Simulation summary

## trigonal Hg3Mg3SeTe5 (#156)
r2SCAN results
directional harmonic mean hole mass ⟨1/mh*⟩⁻¹: 0.211 m₀

## rock-salt HfN (Fm-3m)
MS2 results
C44: 120.1 GPa
Poisson's ratio νH in the Hill approximation: 0.263
longitudinal sound speed in the polycrystalline material: 6.056 km/s
transverse elastic wave velocity in the polycrystal: 3.434 km/s
ΘD (elastic): 505.7 K
experimental value: C44 = 150 GPa (rock salt), Poisson's ratio = 0.25 (cubic), Debye temperature = 291 K (NaCl type, 298 K, diffraction, X-ray Debye-Waller factors)